compound; system; method; remark; result
reaction Cu(P(CH3)3)(acac)* → Cu(P(CH3)3)* + acac* on Al-terminated θ-CuAl2(001) precovered with 10.9 Al per nm²; 1.83 nm² cell, acac: acetylacetonate; optB88-vdW//rev-vdW-DF2; "the same calculation in rev-vdW-DF2 missed its lab check on clean surfaces' barriers; the surface itself rearranges; an adsorbed state may be short-lived; it may split as it lands; the saddle has no imaginary mode on a rigid slab; an earlier saddle may be higher; the top lies below the separated reactants or products"; activation barrier relative to the adsorbed reactant -0.06 eV
CH₂CH₂CO(ads) → CHCH₂CO(ads) + H(ads) on the Ir(100) surface; -; RPBE//rev-vdW-DF2; -; activation barrier relative to the adsorbed reactant 0.34 eV
splitting of Rh(CH₂CHCH₂)₂(CH₂CHCH)* into co-products Rh(CH₂CHCH₂)₂* and CH₂CHCH* on the (100) face of rhodium; -; rev-vdW-DF2; "this method missed its lab check; a bond is so stretched that an adsorbate may be little more than its pieces; the path may not begin at the reactant's pose"; activation barrier relative to the adsorbed reactant 0.18 eV
elementary step O₂* → 2O* on Ru(0001) in the presence of 5.9 CH₃* per nm²; A = 1.02 nm²; RPBE//rev-vdW-DF2; an adsorbed state may be short-lived; activation barrier relative to the adsorbed reactant 0.06 eV
reaction HfH(NH2)CpCl2* → HfH(NH2)Cl2* + (Cp)* on Hf/N-terminated HfN(100); -; r2SCAN+rVV10//rev-vdW-DF2; the same calculation in rev-vdW-DF2 missed its lab check; activation barrier relative to the adsorbed reactant 0.85 eV
the reaction NH3* → NH2* + H* on Sc/Si-terminated ScSi(010) (axes c < a < b); -; optB88-vdW//rev-vdW-DF2; the same calculation in rev-vdW-DF2 missed its lab check; "activation barrier relative to the adsorbed reactant 1.07 eV; apparent activation energy relative to the gas-phase reactant 0.02 eV"
SiH₃Cl(ads) → SiH₃(ads) + Cl(ads) on Me-amd-precovered (1.9 nm⁻²) Ni/Si-terminated NiSi(111); 1.54 nm² cell, Me-amd: N,N'-dimethylacetamidinate; r2SCAN+rVV10//rev-vdW-DF2; "the same calculation in rev-vdW-DF2 missed its lab check on clean surfaces' barriers; an adsorbed state may be short-lived; the saddle has no imaginary mode on a rigid slab; the layer rearranges into a higher form than its reference, and a lower one may exist; the search may have missed a lower arrangement of the layer; a lower path, on which other bonds change too, may exist; the barrier may be too low, as DFT didn't follow the whole path; getting through the layer probably has a higher barrier"; activation barrier relative to the adsorbed reactant 0.39 eV
the reaction AlH2(CH3)* → AlH(CH3)* + H* on Al-terminated NiAl(100); -; rev-vdW-DF2; this method missed its lab check; "activation barrier relative to the adsorbed reactant 0.38 eV; apparent activation energy relative to the gas-phase reactant -2.38 eV"